At the r²SCAN + Boltzmann transport with a constant mean free path level, ZrVP in Pnma (DFT-r2SCAN optimised structure, b0 < a0 < c0) (remark: not checked against measurements) shows an orbital contribution to the transverse MR ratio (3-axis avg., B·λ = 100 T·nm) of 3.5 %, an orbital contribution to the transverse MR ratio (3-axis avg., B·λ = 1000 T·nm) of 99 %, an orbital contribution to the longitudinal magnetoresistance at Bλ = 100 T nm, averaged over x, y and z of 1.4 % and an orbital contribution to the longitudinal magnetoresistance at Bλ = 1000 T nm, averaged over x, y and z of 29 %.

According to optB88-vdW//r²SCAN+rVV10, bis(ethylcyclopentadienyl)ruthenium adsorbed on a full inhibitor layer of hexanethiol (bound by HexSH → C6H13S* + ½ H2; 5.7 per nm²) on bare (0001) face of ruthenium (1.57 nm² periodic slab model) (remark: not checked against measurements) has a ΔE_ads for the molecularly adsorbed state (negative = stable) of -0.57 eV.

According to r²SCAN+rVV10, the ligand transfer F* + SiBr4 → Br* + SiFBr3, which hands Br to a top La atom (originally bonded to 9 F) on LaF3(0001) (1.33 nm² cell) (remark: this method missed its lab check on barriers) has an activation barrier relative to the adsorbed state of 0.31 eV, a TS energy relative to separated reactants of -0.36 eV, a reverse barrier height referenced to the adsorbed products of 1.09 eV and an Ea,overall (largest rise from any state to a later one, incl. desorption) of 0.67 eV.

According to PBE0-D3(BJ) on r²SCAN+rVV10 geometries, the reaction Si-N + H2O → Si-OH + H-N of one molecule with one Si-N bond in Si-rich a-SiN:H with 13 at.% H (Si52N56H16 model) (at one 1.81 Å bond picked for a low product, with the attacked Si bonded to 1 H, 2 N and 1 Si, and the leaving N to 3 Si at angles of 107° and 133° to the bond) (remark: the glass is a bond-switching model) has a computed Eg (Γ point, unreacted cell without the molecule) of 4.08 eV, a computed Eg(Γ) of the cell in the reactant complex of 4.08 eV, a computed zone-center band gap of the transition-state supercell of 4.15 eV and a computed HOMO–LUMO gap of the product cell at Γ of 4.15 eV.

According to a collision-limit estimate on ωB97M-V//PBE0-D3(BJ), the gas-phase reaction SiF3(NC4H8) → SiF3 + NC4H8 (NC4H8: pyrrolidino) (remark: not checked against measurements) has an upper limit of log10 k∞ (k∞ in s⁻¹) at 200 °C of -29.5, an upper limit of log10 k∞ (k∞ in s⁻¹) at 300 °C of -21.0 and an upper limit of log10 k∞ (k∞ in s⁻¹) at 400 °C of -15.0.

At the harmonic transition-state theory on rev-vdW-DF2 level, the reaction HI* + O* → OH* + I* on Si-terminated MnP-type RhSi(011) (axes b < a < c) (remark: this method missed its lab check on barriers; probably too high; no saddle, as the path falls straight to the products) shows a log10(k_rev/s⁻¹) at 300 °C, per site at unit coverages of -6.1.

At the r²SCAN+rVV10 level, an Al_Hf + V_O complex at the (010)-plane 180° domain wall in Pca2₁ orthorhombic HfO2 (opposite sign of tetragonal distortion in the two domains, no polar-layer offset, local Pbca structure, defect of charge +1 at fractional coordinates (0, 0, 0) and (0.25, -0.25, -0.25) of the paraelectric parent, 3-coordinated oxygen site, wall area 53 Å² per defect) shows a shortest Al bond length at the most stable site at the domain wall of 1.91 Å, a Bader charge of Al at its most stable site at the domain wall of 2.59 e, a shortest bond length of Al in the energetically favoured domain of 1.91 Å and a QB(Al), lower-energy domain of 2.59 e.

At the HSE06 on r²SCAN geometries level, an O atom (bonded to 2 In and 2 Zn; 3.80 Å from the defect) at an O vacancy holding one H (charge +1; as H on metal; the missing O was bonded to 3 In and 1 Zn; nearest metals In at 2.0 Å, Zn at 2.5 Å, In at 2.6 Å, In at 2.8 Å and In at 3.0 Å) in amorphous In-Zn oxide (In:Zn = 5:1) (remark: such values missed their lab check; a learned potential made the glass) shows an electric quadrupole coupling constant C_Q of the O-17 nucleus of -3.24 MHz.

At the rev-vdW-DF2 level, substitutional P at a site 2.5 Å below the Cu(110) surface shows a z(P) − z(top atoms of clean surface) of -2.54 Å, a deviation of the phosphorus atom from the regular lattice position of 0.07 Å, a d_min(P–Cu) of 2.48 Å, a Bader net atomic charge Q(P) of -0.42 e and a maximal displacement magnitude among host atoms of 0.06 Å.

At the r²SCAN-D4/SMD//B3LYP-D4 with no outer waters level, the aqueous conversion of [Ce(C2H6O7P2)(H2O)7]²⁺ (tricapped trigonal prismatic, singlet, ligand bound by 2 phosphoryl O, protonated at alcohol O and phosphoryl O ×2) to [Ce(C2H7O7P2)(OH)(H2O)5]²⁺ (square antiprismatic, singlet, ligand bound by 2 phosphoryl O, protonated at alcohol O and phosphoryl O ×3) (balanced by liquid water; ligand, in any protonation state: 1-hydroxyethane-1,1-diphosphonate) (remark: not checked against measurements) shows a standard Gibbs free energy change at 25 °C of 12.9 kJ mol⁻¹.

At the r²SCAN level, an O atom (bonded to 2 In and 1 Zn; 3.01 Å from the defect) at an O vacancy holding one H (charge -1; as H on metal; the missing O was bonded to 2 In and 1 Zn; nearest metals Zn at 1.8 Å, In at 2.1 Å, In at 2.3 Å, In at 3.3 Å and In at 3.4 Å) in a-InGaZnO (In:Ga:Zn = 2:1:3) (remark: not checked against measurements; a learned potential made the glass; metals trap two of the electrons, and in HSE06 such forms are almost never as stable as charge +1; includes a lasting rearrangement of the glass; without the cell's charged background, about 0.2 eV higher per unit of positive charge; with the core hole its sign may differ) shows an initial-state ΔBE(O 1s) vs. the O mean in the defect-free film of -1.01 eV and an initial-state contribution to the O 1s binding energy shift, referenced to the same atom with no defect present of 0.15 eV.

According to r²SCAN+rVV10, wurtzite AlN co-doped with Ca (25% of cation sites) and Zr (25% of cation sites) (fully relaxed Al24Ca12Zr12N48 supercell, one special quasi-random structure) (remark: not checked against measurements) has an a-axis lattice constant of 3.430 Å and a lattice parameter c of 5.135 Å.

At the r²SCAN level, N at the Σ13 (510)[001] symmetric tilt grain boundary in bcc Mo (one solute per 0.76 nm² of boundary area) (remark: not checked against measurements) shows an energy change on moving the solute from an interstitial site in bulk Mo to its most stable site on either fracture surface of -2.98 eV.

At the ωB97M-V//ωB97X-D3(BJ) level, the gas-phase reaction SiCl(CH3)3 + HOSiH2OSiH2OH → Si(CH3)3(OSiH2OSiH2OH) + HCl (second reactant: a molecular model of a pair of neighbouring silanols; surface modeled: silica) (remark: not checked against measurements; a proton relay through the neighboring OH wasn't searched, and can be far lower) shows a Δ‡H at 298 K (singlet PES, referenced to separated reactants) of 80.6 kJ mol⁻¹.

At the PBE0-D3(BJ)//ωB97X-D3(BJ) level, gaseous TaF5 (name: tantalum pentafluoride) (remark: not checked against measurements) shows a vertical ionization energy of 14.59 eV, an adiabatic ionization potential of 13.26 eV, a vertical electron affinity (VEA) of 0.40 eV, an adiabatic electron affinity EA_ad of 1.10 eV and a VDE (anion) of 2.53 eV.

According to ωB97M-V//ωB97X-D3(BJ), the dissociation of SeO(OH)⁺ into SeO and OH⁺ in the gas phase (remark: not checked against measurements) has a ΔE of dissociation at 0 K of 6.51 eV.

At the PBEsol + Landauer transport level, the Σ33 (225)[1-10] symmetric tilt grain boundary in fcc Al (remark: the same calculation in r2SCAN missed its lab check; a lower structure may exist; may depend on the cell's size; the boundary changed form in its last relaxation) shows a RA product of 0.350 fΩ m², a mean electron reflection probability of 34.5 % and a specific Landauer conductance (per unit area) of 0.9862 ×10¹⁵ S/m².

According to r²SCAN+rVV10, one Co atom on free-standing monolayer 1T-PtSe2 with one Se vacancy in the upper face (where it lands from below) has a QTAIM charge of Co of 0.74 e, a local magnetic moment on the Co atom from Hirshfeld partitioning of 2.13 μ_B, a total magnetisation of 3 μ_B, a shortest Co-Se distance of 2.29 Å and a shortest Co-Pt distance of 2.48 Å.

According to r²SCAN, vanadium on a lattice site neighboring a lattice vacancy in Rh (at the lowest point of the migration energy curve) (remark: a rival form or path lies close; the same calculation in PBEsol missed its lab check) has a lowest eigenvalue of the elastic dipole tensor (positive for lattice expansion) of -10.4 eV, a middle principal value of the elastic dipole tensor Pij (positive = expands the crystal) of -10.4 eV and a largest principal value of the elastic dipole tensor (positive for lattice expansion) of -9.9 eV.

According to PBEsol on HSE06 geometries, C on O's site in alpha-Al2O3 in R-3c (charge -1, spin 1/2, about C2 symmetry, nucleus: O with 4 Al at 1.86 to 1.94 Å, 2.9 Å from the atom with the most spin, mean of 2 alike) has an a_iso(¹⁷O) of -9.42 MHz, an anisotropic ¹⁷O hyperfine coupling constant b (A∥ = a + 2b) of -2.83 MHz, a nuclear quadrupole coupling constant of ¹⁷O of 2.08 MHz and a local spin population from Voronoi analysis of 0.018 electrons.

According to ωB97M-V/C-PCM//B3LYP-D4, Si–O bond cleavage in Si(OH)3-OPO(OH)2 (a cluster model of phosphosilicate glass) by HF2⁻ in aqueous solution (microsolvated by 3 extra waters, 1 mol/L etchant, associative route) (remark: this method missed its lab check; the change with temperature is unreliable) has a decadic logarithm of the Eyring–Polanyi rate per bond in s⁻¹ at 80 °C with etchant at 1 mol dm⁻³ of 7.3.

According to r²SCAN with HSE06 band edges, the Sn_Si defect in HfSiO4 in I41/amd (remark: such peaks were too low in GaN) has a peak photon energy emitted if hole capture by the -2 charge state is radiative of 3.80 eV.

According to HSE, the Mn_Si defect in Si (charge -1, spin 2, about Cs symmetry, nucleus: Si with 4 Si at 2.33 to 2.36 Å, 3.87 Å from the atom with the most spin, mean of 2 alike) (remark: may be spin-contaminated; the isotropic part lacks core polarization) has a ²⁹Si HFC Axx (principal value of smallest magnitude) of -3.60 MHz, a ²⁹Si A-tensor principal component of second-largest magnitude of -3.75 MHz and a ²⁹Si A-tensor eigenvalue of greatest magnitude of -4.78 MHz.

At the HSE06 ΔSCF on r²SCAN geometries level, a Zn atom (neighbours O at 1.92, 1.99, 2.06 and 2.16 Å; nearest metal Ga at 2.88 Å; 2.24 Å from the defect) at an O vacancy (charge +2; the missing O was bonded to 1 Ga and 3 Zn; nearest metals Zn at 2.2 Å, Zn at 2.4 Å, Ga at 2.4 Å, Zn at 2.6 Å and Ga at 3.1 Å) in a-InGaZnO (In:Ga:Zn = 1:1:4) (remark: not checked against measurements; a learned potential made the glass; without the cell's charged background, about 0.2 eV higher per unit of positive charge) shows a Zn 2p BE shift vs. mean Zn BE of the defect-free film of 0.74 eV.

At the LAK + defect scattering theory level, the Pt_Ni defect in Ni2Si in Pnma (Ni site, Wyckoff 4c, nearest neighbor Si, dNN = 2.29 Å) (remark: not checked against measurements) shows a Δρ0,avg/c in the dilute limit of 3.32 μΩ cm per at.%.

According to r²SCAN+rVV10, the reaction N(surface) + 3/2 F2(g) → 3 F(surface) + 1/2 N2(g) on initially pristine (10-10) surface of β-Si3N4 in which 0.8 nitrogen atoms per nm² have each been exchanged for 3 F (in-plane supercell area: 1.32 nm2) (remark: not checked against measurements; a rebuilt layer, which a real surface needn't reach) has a mean energy of reaction for building up this coverage from zero of -16.28 eV.

At the LAK ΔSCF on r²SCAN geometries level, a Zn atom (neighbours O at 1.87, 1.96 and 1.98 Å; H at 1.77 Å; nearest metal Zn at 2.91 Å; 1.72 Å from the defect) at an O vacancy holding one H (charge +1; as H on metal; the missing O was bonded to 1 Ga and 3 Zn; nearest metals Zn at 1.7 Å, Zn at 1.9 Å, Zn at 2.2 Å, Ga at 2.9 Å and Zn at 2.9 Å) in a-InGaZnO (In:Ga:Zn = 1:3:6) (remark: not checked against measurements; a learned potential made the glass; without the cell's charged background, about 0.2 eV higher per unit of positive charge) shows a Zn 2p BE shift vs. mean Zn BE of the defect-free film of 0.10 eV.

According to RPBE//rev-vdW-DF2, TaCl3_ads → TaCl2_ads + Cl_ads on aluminum-terminated Al3Ta(110) (remark: may be bound too weakly, as this method favours another spin) has a transition-state energy relative to the adsorbed reactant of 0.27 eV and a transition-state energy referenced to the vapor-phase reactant of -2.52 eV.

At the HSE06 on r²SCAN+rVV10 geometries level, the 180° domain wall on (31-40) in wurtzite ZnO (an IDB* with a kink every 3½ cells, whose step moves those kinks, at +5% biaxial strain across the polar axis) (remark: not checked against measurements; small changes of the gap are unreliable) shows a computed electronic band gap (of a single domain, on the supercell's k-mesh) of 2.49 eV, a computed electronic band gap (with the walls, on the supercell's k-mesh) of 2.49 eV, a VBM shift relative to a single domain of 0.01 eV and a CBM shift with respect to the single domain of 0.01 eV.

At the ωB97M-V//ωB97X-D3(BJ) level, the reaction SiF2Cl(g) + e⁻ → SiFCl⁺(g) + F(g) + 2e⁻ (remark: not checked against measurements) shows a thermodynamic energy threshold E_thr at 0 K of 14.51 eV.

According to optB88-vdW//rev-vdW-DF2, Al(C2H5)3F_ads → Al(C2H5)3_ads + F_ads on aluminum-terminated RuAl(100) (remark: the same calculation in rev-vdW-DF2 missed its lab check; only an estimate, as no saddle converged) has a transition-state energy relative to the adsorbed reactant of 0.62 eV.

According to GGA-PBEsol, C_i migration in MnP-type NiSi (path: the lowest for long-range travel along one line) (remark: a rival form or path lies close; it may have changed its form; not checked against measurements) has an Em at +2% biaxial (001) in-plane strain of 0.923 eV.